Q: What does HSE06 give for ordered Mg0.8Zn0.2S0.8Te0.1Se0.1 (space group Cm, no. 8) (remark: doubtful: it includes the strain energy of another functional's geometry)?
A: The energy of mixing from Mg4ZnS4Se and Mg4ZnS4Te in the R3m structure is 0.412 meV/atom.